Simulation summary

Calculations on a Zn atom (bonded to 5 O; to 4 O without the defect; 3.62 Å from the defect) at an O vacancy holding one H (charge +1; as H on metal; the missing O was bonded to 1 In and 2 Ga; nearest metals Ga at 1.8 Å, In at 2.2 Å, Ga at 2.9 Å, Ga at 3.4 Å and Ga at 3.6 Å) in amorphous multicomponent oxide with In, Ga and Zn cations in a mole ratio of 2:3:1 with LAK on r2SCAN geometries (remark: such values missed their lab check; a learned potential made the glass; includes a lasting rearrangement of the glass) yield a quadrupole coupling C_Q of ⁶⁷Zn of -13.4 MHz.